First-principles data

Within r2SCAN+rVV10, SiH3(NMe2) adsorbed on amorphous SiO2 with 4.1 OH per nm² (coverage 0.69 per nm², intact) (remark: one small patch, and a learned potential made the glass; the surface is metastable, as it has a lower form) is found to have a Q_Bader(adsorbate), net of 0.11 e and an adsorption-induced change in vacuum level, ΔE_vac of -0.27 eV. A surface In atom (bonded to 4 O, and to Cl of the adsorbate; 1.3 Å below the adsorbate-free surface's top heavy atom) beside intact adsorbed TiCl4 on a-InGaZnO4 functionalized with OH at 6.9 groups/nm² (θ = 0.86 nm⁻²) was studied in r2SCAN ΔSCF on r2SCAN+rVV10 geometries (remark: its lab check passed, but had no case like this; one small patch, and a learned potential made the glass; the surface is metastable, as it has a lower form; its calibration, in a metal, may not carry over; a bond of the surface opens), where its In 3d5/2 XPS peak position on a binding-energy scale zeroed at the adsorbate-free surface's vacuum level and calibrated with one measured line equals 449.70 eV. Within r²SCAN, Cl_i in a-In-Ga-Zn-O (In:Ga:Zn = 10:1:1) (vs. ½Cl2, Fermi level set to the CB edge, relaxed site structure for q = -1: twofold-coordinated chloride, r(Cl–In) = 2.49 Å and 2.54 Å) (remark: a learned potential made the glass; not checked against measurements; one site in one model) is found to have an E_form, charge state -1 of -0.84 eV. Within GGA-PBEsol, a single Ru adatom on one layer of pseudomorphic Pd on Mo(110) (remark: not checked against measurements; the added element's arrangement is assumed) is found to have a hopping barrier along the easiest diffusion direction of 0.587 eV and an adatom–surface atom exchange barrier, E_ex of 0.665 eV. the (11-23) twin boundary in corundum Al2O3 was studied in r²SCAN (remark: not checked against measurements), where its ideal work of separation referenced to relaxed pristine surfaces equals 2.76 J m-2 and its bulk work of separation W_sep for the same planes as the GB equals 4.32 J m-2. an isolated pair of neutral Co and Pb atoms (lowest electronic state found, spin-unrestricted) was studied in scalar-relativistic Hartree-Fock (remark: unlike r2SCAN's), where its N_α − N_β at R = 1.3 Å equals 5, its N_α − N_β at R = 1.4 Å equals 5, its N_α − N_β at R = 1.5 Å equals 5 and its N_α − N_β at R = 1.6 Å equals 5. Within r2SCAN+rVV10, the reaction Ru(tmm)(CO)3 → Ru(tmm)(CO)2* + CO* (Ru(tmm)(CO)3 = tricarbonyl(trimethylenemethane)ruthenium) at a full inhibitor layer of pentanenitrile (bound by BuCN → C5H8N* + ½ H2; 2.5 per nm²), less one molecule per cell, on Ru(0001) (clean surface) (surface cell area 1.57 nm²) (remark: not checked against measurements; a higher saddle may lie on the way; an unconfirmed saddle; the inhibitors move aside, over an unknown barrier) is found to have a TS energy relative to separated reactants of -3.16 eV, an activation barrier from the adsorbed state of 0.19 eV and a shift of the transition-state energy by the inhibitor, inhibited less uninhibited surface, each at its best site of 0.78 eV. The reaction O-H* + (O)2Hf(NEtMe)2* → (O)3Hf(NEtMe)* + HNEtMe (later ligand exchange; following O-H* + Hf(NEtMe)4 → O-Hf(NEtMe)3* + HNEtMe and then O-H* + O-Hf(NEtMe)3* → (O)2Hf(NEtMe)2* + HNEtMe; the grafted Hf is bonded to three O of the surface) on hydroxylated monoclinic HfO2(-111) with 2.3×10¹⁴ cm⁻² terminal and 2.3×10¹⁴ cm⁻² bridging OH groups (1.31 nm² supercell) was studied in r2SCAN+rVV10, where its q_B(reacting O, TS) equals -1.31 e, its q_B(reacting H, TS) equals 0.55 e, its q_B(reacting Hf, TS) equals 2.56 e and its q_B(reacting N, TS) equals -1.26 e.